{"compound": "amorphous Al2O3 with 7.2 OH per nm²", "system": "reaction O-H* + MoCl5 → O-MoCl4* + HCl at a full inhibitor layer of HCOOH (bound by HCOOH + OH* → CHO2* + H2O; 4.5 per nm²), less one molecule per cell,, 1.11 nm² cell", "method": "optB88-vdW//r²SCAN+rVV10", "remark": "not checked against measurements; one patch of a glass that a learned potential made; the slab has a lower form", "apparent activation energy relative to the separated reactants [eV]": 0.49, "ΔE‡ (from the adsorbed state) [eV]": 2.05, "transition-state destabilization by the inhibitor (positive if raised), inhibited minus uninhibited surface at their respective best sites [eV]": 1.72, "reaction energy from the separated reactants to the adsorbed products [eV]": -0.89, "reaction energy including product desorption, relative to the separated reactants [eV]": -0.40}
{"compound": "bare Cu(111)", "system": "reaction [C6H5S]* + Ru(tmm)(CO)3 → [C6H5S]Ru(tmm)(CO)2* + CO (Ru(tmm)(CO)3 = tricarbonyl(trimethylenemethane)ruthenium) at a full inhibitor layer of benzenethiol (bound by PhSH → C6H5S* + ½ H2; 5.4 per nm²), 1.48 nm² cell", "method": "optB88-vdW//r²SCAN+rVV10", "remark": "not checked against measurements; from a constrained structure, not a true saddle", "apparent activation energy relative to the separated reactants [eV]": 9.23, "ΔE‡ (from the adsorbed state) [eV]": 9.78}
{"compound": "amorphous Si3N4 with 4.3×10¹⁴ cm⁻² NH2 and 4.3×10¹⁴ cm⁻² NH", "system": "reaction Mo(CO)6 → MoC6O6(NH2)* (in which the surface's Si-N bond parts, with what it took from the surface in brackets) at a full inhibitor layer of benzotriazole (bound by benzotriazole + NH2* → C6H4N3* + NH3; 3.4 per nm²), less one molecule per cell,, simulation cell cross-section 1.16 nm²", "method": "r²SCAN+rVV10", "remark": "not checked against measurements; from a constrained structure, not a true saddle; its edge-sharing tetrahedra may be unusually reactive; one patch of a glass that a learned potential made; the slab has a lower form", "apparent activation energy relative to the separated reactants [eV]": 2.97, "ΔE‡ (from the adsorbed state) [eV]": 3.66, "transition-state destabilization by the inhibitor (positive if raised), inhibited minus uninhibited surface at their respective best sites [eV]": 1.97}
{"compound": "non-crystalline SiO2 with 4.1 surface OH groups per square nanometer", "system": "reaction [C5H9O2]* + Mo(CO)6 → [C5H9O2]Mo(CO)5* + CO at a full inhibitor layer of pivalic acid (bound by tBuCOOH + OH* → C5H9O2* + H2O; 2.8 per nm²), less one molecule per cell,, simulation cell cross-section 1.45 nm²", "method": "r²SCAN+rVV10", "remark": "not checked against measurements; an unconfirmed saddle; one patch of a glass that a learned potential made; the slab has a lower form", "apparent activation energy relative to the separated reactants [eV]": 0.66, "ΔE‡ (from the adsorbed state) [eV]": 1.33}
{"compound": "clean TiN (100) facet", "system": "reaction MoO2Cl2 → MoO2Cl* + Cl* at a full inhibitor layer of bis(dimethylamino)dimethylsilane (bound by SiMe2(NMe2)2 → SiC4H12N* + C2H6N*; 1.1 per nm²), less one molecule per cell,, simulation cell cross-section 1.78 nm²", "method": "rev-vdW-DF2//r²SCAN+rVV10", "remark": "not checked against measurements; its electronic state is in doubt", "apparent activation energy relative to the separated reactants [eV]": -3.59, "ΔE‡ (from the adsorbed state) [eV]": 0.83, "transition-state destabilization by the inhibitor (positive if raised), inhibited minus uninhibited surface at their respective best sites [eV]": -0.34, "reaction energy from the separated reactants to the adsorbed products [eV]": -3.82}
{"compound": "non-crystalline HfO2 with 6.7 surface OH groups per square nanometer", "system": "reaction O-H* + HfCp2Cl2 → O-Hf(C5H5)2Cl* + HCl (HfCp2Cl2 = dichlorobis(cyclopentadienyl)hafnium) at a full inhibitor layer of bis(dimethylamino)dimethylsilane (bound by SiMe2(NMe2)2 + H* → SiC4H12N* + C2H7N; 1.7 per nm²), less one molecule per cell,, simulation cell cross-section 1.19 nm²", "method": "ωB97M-V//r²SCAN+rVV10", "remark": "not checked against measurements; from a constrained structure, not a true saddle; one patch of a glass that a learned potential made", "apparent activation energy relative to the separated reactants [eV]": 0.14, "ΔE‡ (from the adsorbed state) [eV]": 1.60, "transition-state destabilization by the inhibitor (positive if raised), inhibited minus uninhibited surface at their respective best sites [eV]": 0.75}
{"compound": "non-crystalline SiCN hydrogenated to 39 at.% H (cell formula Si36N22C28H54)", "system": "reaction Si-H + H2 → Si-H + H2 of one molecule with one Si-H bond, at a 1.48 Å scissile bond chosen as representative, where the attacked silicon has 1 H, 1 N and 2 C ligands and the leaving hydrogen binds 1 Si", "method": "r²SCAN+rVV10", "remark": "barely checked against measurements; the glass is a bond-switching model; other bonds change too; probably about 0.2 eV too low, to judge by coupled cluster on molecules", "barrier height ΔE‡ relative to the infinitely separated molecule and glass [eV]": 2.51, "reaction barrier measured from the molecule's most stable state beside the bond [eV]": 2.65}
{"compound": "a-SiBCN containing 8 at.% H (Si28B24N54C8H10 cell)", "system": "reaction Si-C + H2 → Si-H + H-C of one molecule with one Si-C bond, for a single 1.82 Å bond selected for its low transition-state energy, attacked Si coordinated by 3 N and 1 C, leaving C by 1 B and 2 Si at 106° and 133° to that bond", "method": "r²SCAN on r²SCAN+rVV10 geometries", "remark": "barely checked against measurements; the glass is a bond-switching model; other bonds change too; this glass's gap and easiest reactions may be those of defects; probably about 0.2 eV too low, to judge by coupled cluster on molecules; the attacked bond doesn't fully break; counted from a lower form of the glass", "barrier height ΔE‡ relative to the infinitely separated molecule and glass [eV]": 1.45}
{"compound": "bare Ru(0001) surface", "system": "reaction Hf(MeCp)2Me(OMe) → Hf(MeCp)2(OMe)* + Me* (Hf(MeCp)2Me(OMe) = methoxo(methyl)bis(methylcyclopentadienyl)hafnium) at a full inhibitor layer of 3-hexyne (bound by hexyne → C6H9* + ½ H2; 3.2 per nm²), less one molecule per cell,, simulation cell cross-section 1.57 nm²", "method": "r²SCAN+rVV10", "remark": "not checked against measurements; an unconfirmed saddle", "apparent activation energy relative to the separated reactants [eV]": 0.96, "ΔE‡ (from the adsorbed state) [eV]": 1.66, "transition-state destabilization by the inhibitor (positive if raised), inhibited minus uninhibited surface at their respective best sites [eV]": 2.68}
{"compound": "bare Mo(110)", "system": "reaction [C4H7O]* + HfCl4 → Cl* + [C4H7O]HfCl3* at a full inhibitor layer of butanal (bound by butanal → C4H7O* + ½ H2; 5.9 per nm²), less one molecule per cell,, 1.54 nm² cell", "method": "rev-vdW-DF2//r²SCAN+rVV10", "remark": "not checked against measurements; an inhibitor lifts off the surface, over an unknown barrier; an unconfirmed saddle; includes a rearrangement of the surface; the top may be a constrained point on the way into the layer", "apparent activation energy relative to the separated reactants [eV]": 0.28, "ΔE‡ (from the adsorbed state) [eV]": 0.64}
{"compound": "bare W(110) surface", "system": "reaction Mo(NMe2)4 → Mo(NMe2)3* + NMe2* (Mo(NMe2)4 = tetrakis(dimethylamido)molybdenum) at a full inhibitor layer of acetylacetone (enol) (bound by Hacac → C5H7O2* + ½ H2; 2.7 per nm²), simulation cell cross-section 1.48 nm²", "method": "rev-vdW-DF2//r²SCAN+rVV10", "remark": "not checked against measurements; a structure isn't fully relaxed; from a constrained structure, not a true saddle; its electronic state is in doubt; the inhibitors move aside, over an unknown barrier", "apparent activation energy relative to the separated reactants [eV]": 5.21, "ΔE‡ (from the adsorbed state) [eV]": 5.86, "transition-state destabilization by the inhibitor (positive if raised), inhibited minus uninhibited surface at their respective best sites [eV]": 9.45}
{"compound": "Cu2O(100) with 5.6 bridging OH per nm² (a model of copper's native oxide)", "system": "reaction O-H* + Ru(tmm)(CO)3 → O-Ru(CO)3(tmm·H)* (Ru(tmm)(CO)3 = tricarbonyl(trimethylenemethane)ruthenium) at a full inhibitor layer of aniline (bound by aniline + OH* → C6H6N* + H2O; 4.2 per nm²), less one molecule per cell,, 1.43 nm² cell", "method": "HSE06-D3(BJ)//r²SCAN+rVV10", "remark": "not checked against measurements; from a constrained structure, not a true saddle", "apparent activation energy relative to the separated reactants [eV]": 1.41, "ΔE‡ (from the adsorbed state) [eV]": 2.08, "transition-state destabilization by the inhibitor (positive if raised), inhibited minus uninhibited surface at their respective best sites [eV]": 1.09}
{"compound": "m-ZrO2(-111) hydroxylated with 4.5 bridging OH nm⁻²", "system": "reaction [C4H9S]* + HfCl4 → Cl* + [C4H9S]HfCl3 at a full inhibitor layer of butanethiol (bound by BuSH + OH* → C4H9S* + H2O; 3.0 per nm²), less one molecule per cell,, simulation cell cross-section 1.33 nm²", "method": "optB88-vdW//r²SCAN+rVV10", "remark": "not checked against measurements; from a constrained structure, not a true saddle; the products lie above the transition state; the top may be a constrained point on the way into the layer", "apparent activation energy relative to the separated reactants [eV]": -1.04}
{"compound": "amorphous SiO_x (x = 1.5) in a supercell of composition Si44O66", "system": "reaction Si-Si + NH3 → Si-NH2 + H-Si of one molecule with one Si-Si bond, cleaving one typical 2.33 Å bond, attacked Si center with 3 O and 1 Si ligands, leaving Si with 1 O and 3 Si, angles to the bond at the leaving atom 104°, 108° and 114°", "method": "r²SCAN+rVV10", "remark": "barely checked against measurements; the glass is a bond-switching model; other bonds change too; probably about 0.2 eV too low, to judge by coupled cluster on molecules; the highest of 2 saddles", "barrier height ΔE‡ relative to the infinitely separated molecule and glass [eV]": 2.41}
{"compound": "non-crystalline TiO2 with 4.1 surface OH groups per square nanometer", "system": "reaction Ru(tmm)(CO)3 → Ru(tmm)(CO)2* + CO (Ru(tmm)(CO)3 = tricarbonyl(trimethylenemethane)ruthenium) at a full inhibitor layer of pyridine (bound by pyridine + H* → C5H6N*; 1.4 per nm²), less one molecule per cell,, simulation cell cross-section 1.46 nm²", "method": "r²SCAN+rVV10", "remark": "not checked against measurements; an unconfirmed saddle; one patch of a glass that a learned potential made", "apparent activation energy relative to the separated reactants [eV]": 1.08, "ΔE‡ (from the adsorbed state) [eV]": 1.77, "transition-state destabilization by the inhibitor (positive if raised), inhibited minus uninhibited surface at their respective best sites [eV]": 0.10}